Computed values

Within HSE06, As on N's site next to Sc on Ga's site in wurtzite GaN [P63mc] (charge +2, spin 1, about Cs symmetry, nucleus: Ga with 3 N at 1.89 to 1.91 Å and 1 As at 2.39 Å, 2.39 Å from the atom with the most spin) (remark: the isotropic part lacks core polarization) is found to have a ⁶⁹Ga isotropic hyperfine coupling of -71.8 MHz and an axial hyperfine coupling constant b of ⁶⁹Ga (with A∥ = a + 2b) of 13.2 MHz.
Within PBEsol on HSE06 geometries, the hydrogen–oxygen complex (H$_{\mathrm{i}}$–O$_{\mathrm{As}}$) in zinc-blende AsGa [F-43m] (charge +1, spin 1/2, about Cs symmetry, nucleus: Ga with 4 As at 2.45 Å, 3.93 Å from the atom with the most spin, mean of 2 alike) (remark: this charge is never the stable one; the isotropic part lacks core polarization) is found to have a ⁶⁹Ga isotropic hyperfine coupling of 68.8 MHz and an axial hyperfine coupling constant b of ⁶⁹Ga (with A∥ = a + 2b) of 5.07 MHz.
Molybdenum on the gallium site in beta-Ga$_{2}$O$_{3}$ [C2/m] (charge +1, spin 1, on the Ga site with 6 O at a mean 2.00 Å, about C1 symmetry, nucleus: Ga with 4 O at 1.82 to 1.87 Å, 3.4 Å from the atom with the most spin) was studied in DD-PBE0 on HSE06 geometries (remark: the isotropic part lacks core polarization), where its ⁶⁹Ga isotropic hyperfine coupling equals 24.6 MHz and its axial hyperfine coupling constant b of ⁶⁹Ga (with A∥ = a + 2b) equals 1.59 MHz.